r²SCAN predicts that La₇YAl₈O₂₄ (#221) has an energy offset between the first and second valence bands of 0.00 eV.